crystal  symmetry  case  method  remark  defect formation energy [eV]
WMoTe4  P-6m2, No. 187  neutral Mo monovacancy (V(Mo)), relative to the pure elements, supercell of 24 atoms  rev-vdW-DF2  -  2.9
Au (gold)  -  neutral H interstitial (H(i)), relative to the pure elements, supercell of 27 atoms  DFT (PBEsol)  doubtful  0.6
ScAl3N4  Pm-3m, No. 221  neutral N monovacancy (V(N)) (next to 6 Al), relative to the pure elements, supercell of 32 atoms  PBE+D2  doubtful: it includes the strain energy of another functional's geometry  5.7
NiCuAl  P3m1, No. 156  neutral Ni monovacancy (V(Ni)), relative to the pure elements, supercell of 27 atoms  PET-OMat-S (machine-learned potential)  -  1.4
Sn2GeSiO8  C2, No. 5  neutral Ge on the Sn site (Ge(Sn)), relative to the pure elements, supercell of 24 atoms  DFT (PBEsol)  doubtful  -0.9
α-germanium nitride  -  neutral Ge monovacancy (V(Ge)) (site 1 of 2), N-rich limit, 28-atom supercell  DFT-LDA  doubtful: it includes the strain energy of another functional's geometry  9.4
TaNbP2  Cm, No. 8  neutral P monovacancy (V(P)) (site 6 of 6), relative to the pure elements, supercell of 36 atoms  r2SCAN+rVV10  doubtful: it includes the strain energy of another functional's geometry  4.6
Ge2SSe  -  neutral Ge monovacancy (V(Ge)) (next to 2 S and 1 Se) in a sheet, relative to the pure elements, supercell of 36 atoms  DFT-LDA  doubtful: it includes the strain energy of another functional's geometry  0.9
Cu6SeS5  P3m1, No. 156  neutral S monovacancy (V(S)) (site 1 of 5), relative to the pure elements, supercell of 36 atoms  vdW-DF-cx  doubtful: it includes the strain energy of another functional's geometry  2.2
SiO2 (silica)  Pna2_1, No. 33  neutral O monovacancy (V(O)) (site 2 of 2), Si-rich limit, 24-atom supercell  DFT (PBEsol)  doubtful: it includes the strain energy of another functional's geometry  1.0
Co2NiAl3  P-3m1, No. 164  neutral Ni monovacancy (V(Ni)), relative to the pure elements, supercell of 36 atoms  MACE-MPA-0 (machine-learned potential)  -  1.3
K3P (potassium phosphide)  P6_3/mmc, No. 194  neutral K monovacancy (V(K)) (9-fold site), K-rich limit, 24-atom supercell  DFT (PBE)  doubtful: it includes the strain energy of another functional's geometry  0.7
SbSI (antimony sulfoiodide)  Pnma, No. 62  neutral I on the S site (I(S)), relative to the pure elements, supercell of 24 atoms  r2SCAN+rVV10  doubtful: it includes the strain energy of another functional's geometry  1.5
ScV4N5  P4/mmm  neutral V vacancy, 30-atom cell, from the pure elements  PET-OMat-S (machine-learned potential)  -  3.3
4H-zinc sulfide  -  neutral Cu interstitial (Cu(i)), S-rich limit, 32-atom supercell  DFT (PBEsol)  -  2.9
Si3C  P-4m2  neutral Si vacancy (next to 4 Si), 32-atom cell, C-rich  DFT (PBEsol)  doubtful: it includes the strain energy of another functional's geometry  -0.6
elpasolite Cs2NaYF6  Fm-3m  neutral H interstitial, 30-atom cell, from the pure elements  DFT (PBE)  -  4.2
MgCd2Zn3O6  P3m1, No. 156  neutral interstitial Zn (Zn(i)), relative to the pure elements, supercell of 36 atoms  PBE+D4  doubtful: it includes the strain energy of another functional's geometry  1.5
Zr6CN5  P-3m1, No. 164  neutral N monovacancy (V(N)) (site 1 of 3), relative to the pure elements, supercell of 36 atoms  MACE-MPA-0 (machine-learned potential)  -  3.2
BAlPSb  Pmm2, No. 25  neutral Al monovacancy (V(Al)), relative to the pure elements, supercell of 32 atoms  PET-OMAD-S (machine-learned potential)  -  -0.7
Ni  Fm-3m  neutral H interstitial, 27-atom cell, from the pure elements  SevenNet-0 (machine-learned potential)  -  -0.1
AlNbO4  Cmmm  neutral Al vacancy, under +2% of biaxial strain in the (001) plane ({001} on the underlying tetragonal axes), 24-atom cell, from the pure elements  SCAN  doubtful: it includes the strain energy of another functional's geometry  12.6
Pb4SnSe4Te  Cm, No. 8  neutral Te on the Se site (Te(Se)) (site 3 of 4), relative to the pure elements, supercell of 30 atoms  PET-MAD-S 1.6 (machine-learned potential)  -  0.4
ClNNaSc  #160  neutral Sc on the Na site, 52-atom simulation cell, with respect to the elemental phases  AM05  doubtful: it includes the strain energy of another functional's geometry  0.3